formula	system	method	remark	result
amorphous HfO2 surface with an OH density of 6.7 nm⁻²	reaction O-H* + Y(MeCp)3 → O-Y(MeCp)2* + MeCpH (Y(MeCp)3 = tris(methylcyclopentadienyl)yttrium) at a full inhibitor layer of (dimethylamino)trimethylsilane (bound by SiMe3(NMe2) + H* → SiC3H9* + C2H7N; 2.5 per nm²), less one molecule per cell,, 1.19 nm² cell, gas at 10 Pa	transition-state theory on HSE06-D3(BJ)//r2SCAN+rVV10	not checked against measurements; one patch of a glass that a learned potential made; with estimated vibrations	log10(net TOF / s⁻¹) at 150 °C, without competing reactions -4.5; log10(net TOF / s⁻¹) at 250 °C, without competing reactions -4.3; log10(net TOF / s⁻¹) at 350 °C, without competing reactions -4.2
bare tungsten(110)	WOCl4 adsorbed on a full inhibitor layer of butanethiol (bound by BuSH → C4H9S* + ½ H2; 6.1 per nm²), 1.48 nm² cell	rev-vdW-DF2//r2SCAN+rVV10	not checked against measurements; the adsorbed precursor is ionized, so this holds only at about one per cell	ΔE_ads for the molecularly adsorbed state (negative = stable) -1.17 eV
amorphous SiO2 surface with an OH density of 4.1 nm⁻²	reaction O-H* + Ta(NtBu)(NMe2)3 → O-Ta(NHtBu)(NMe2)3* (Ta(NtBu)(NMe2)3 = (tert-butylimido)tris(dimethylamido)tantalum) at a full inhibitor layer of (dimethylamino)trimethylsilane (bound by SiMe3(NMe2) + H* → SiC3H9* + C2H7N; 2.8 per nm²), less one molecule per cell,, 1.45 nm² cell	r2SCAN+rVV10	one patch of a glass that a learned potential made; the slab has a lower form	H–N distance of the forming or breaking bond in the activated complex 1.06 Å; Ta–O distance of the forming or breaking bond in the activated complex 3.25 Å; O–H distance of the forming or breaking bond in the activated complex 1.66 Å
Cl-covered Cu(100) (θ = 0.5 ML, fourfold hollow, c(2×2))	MoO2Cl2 adsorbed, 1.01 nm² cell, gas at 10 Pa	transition-state theory on optB88-vdW//r2SCAN+rVV10	not checked against measurements	log10(θ) at adsorption-desorption equilibrium for the intact molecule, 250 °C, reactions ignored -8.5
bare ruthenium(0001)	reaction Ru(tmm)(CO)3 → Ru(tmm)(CO)2* + CO* (Ru(tmm)(CO)3 = tricarbonyl(trimethylenemethane)ruthenium) at a full inhibitor layer of FC6H4NH2 (bound by FC6H4NH2 → C6H5NF* + ½ H2; 2.5 per nm²), less one molecule per cell,, 1.57 nm² cell	r2SCAN+rVV10	not checked against measurements; the top may be a constrained point on the way into the layer	ETS relative to the separated reactants -0.28 eV; change in transition-state energy due to the inhibitor (inhibited − uninhibited, most favorable site on each) 3.66 eV
clean TiN (100) facet	full inhibitor layer of octylphosphonic acid (bound by OctPO3H2 → PC8H18O3* + ½ H2), 1.78 nm² cell, 5.0 molecules per nm²	r2SCAN+rVV10	its electronic state is in doubt; the layer may not be full	diameter of the largest gap after removing the most weakly bound molecule 0.0 Å; fractional surface coverage by the molecules' van der Waals spheres 1; diameter of the largest pinhole in the layer 0.3 Å; average layer height above the surface, taken at the molecules' uppermost atoms 13.1 Å